| crystal | symmetry | case | theory | remark | a_iso(⁷³Ge) [MHz] | anisotropic ⁷³Ge hyperfine coupling constant b (A∥ = a + 2b) [MHz] |
|---|---|---|---|---|---|---|
| cubic Y2O3 | Ia-3 | Ge on Y's site next to Ge on Y's site, charge +1, spin 1/2, on the Y site with 6 O at a mean 2.28 Å and the Y site with 6 O at a mean 2.28 Å, about C1 symmetry, nucleus: Ge with 3 O at 1.82 to 1.89 Å, part of the defect and with the most spin | PBEsol on HSE06 geometries | this charge is never the stable one; the isotropic part lacks core polarization | -731 | -13.6 |
| diamond-cubic Ge | Fd-3m | interstitial vanadium (V, which isn't a vacancy), at the measured lattice, charge +1, spin 2, about Td symmetry, nucleus: Ge with 4 Ge at 2.43 to 2.51 Å and 1 V at 2.57 Å, 2.57 Å from the atom with the most spin, mean of 4 alike | PBEsol on HSE06 geometries | not a gapped ground state in this method; the isotropic part lacks core polarization | 0.45 | 0.14 |
| zinc-blende Si0.5Ge0.5 | - | interstitial Cr, an ordered alloy, charge +1, spin 5/2, about Td symmetry, nucleus: Ge with 4 Si at 2.40 to 2.46 Å and 1 Cr at 2.82 Å, 2.82 Å from the atom with the most spin, mean of 6 alike | DD-PBE0 on HSE06 geometries | the isotropic part lacks core polarization | -0.45 | -0.69 |
| monoclinic zirconium dioxide | - | complex formed by a Ge-for-Zr substitution and a Cl-for-O substitution, charge 0, spin 1/2, on the O site with 3 Zr at a mean 2.09 Å, about C1 symmetry, nucleus: Ge with 4 O at 1.82 to 2.16 Å and 1 Cl at 2.43 Å, part of the defect and with the most spin | HSE06 hybrid DFT | this charge is never the stable one; the isotropic part lacks core polarization | -1131 | -11.7 |
| rutile germania | - | Ni-for-Ge substitution, charge -1, spin 1/2, about D2h symmetry, nucleus: Ge with 6 O at 1.87 to 1.94 Å, 3.4 Å from the atom with the most spin, mean of 4 alike | HSE06 hybrid DFT | the isotropic part lacks core polarization | -1.45 | -0.06 |
| α-aluminum oxide | R-3c | complex formed by a Zn-for-Al substitution and a Ge-for-Al substitution, charge +1, spin 1/2, about C1 symmetry, nucleus: Ge with 6 O at 1.81 to 1.96 Å, part of the defect, 3.22 Å from the atom with the most spin | PBEsol on HSE06 geometries | the isotropic part lacks core polarization | 0.78 | -0.03 |
| aluminum nitride | - | complex formed by a Ge-for-Al substitution and a Ca-for-Al substitution, charge +1, spin 1/2, about C1 symmetry, nucleus: Ge with 4 N at 1.81 to 1.88 Å, part of the defect, 5.25 Å from the atom with the most spin | r²SCAN on HSE06 geometries | the isotropic part lacks core polarization | -0.26 | -0.05 |